DFT results

crystal & space group & method & remark & formation energy [eV per atom] & experimental value \\
\hline
Mg2ZrAu4Ge & P4/mmm & rVV10 & - & -0.4 & - \\
TiFe4S4 & I4/m & DFT (LDA) & doubtful: it includes the strain energy of another functional's geometry & -0.5 & - \\
YTi$_2$Ge$_2$ & I4/mmm & rSCAN & - & -0.8 & - \\
Ag2In2S3Se & C2 & MS0 & doubtful: it includes the strain energy of another functional's geometry & -0.4 & - \\
Mo$_6$PtCu & Pm$\bar{3}$ & BEEF-vdW & - & 0.0 & - \\
ordered Sr$_{2.5}$Ca$_{0.5}$Ag$_2$Hg & C2/m & DFT-PBEsol & - & -0.3 & - \\
ZrMo$_2$VSi$_4$ & Pmm2 & DFT-HSE06 & doubtful: it includes the strain energy of another functional's geometry & -0.3 & - \\
NaO$_2$Cl & C2/c & GAM & doubtful: it includes the strain energy of another functional's geometry & -0.6 & formation enthalpy -72.65 kcal/mol (298 K) \\
NaAlSe2 & C2 & DFT (LDA) & doubtful: it includes the strain energy of another functional's geometry & -0.9 & - \\
ordered YTiSi$_{0.75}$Ge$_{0.25}$ & I4mm & PET-OMat-S (machine-learned potential) & - & -0.7 & - \\
SnHfO$_3$ & R3m & DFT-r2SCAN & - & -2.7 & - \\
ordered Sn$_{0.1}$Ge$_{0.9}$ & Imm2 & DFT-PBEsol & - & 0.0 & - \\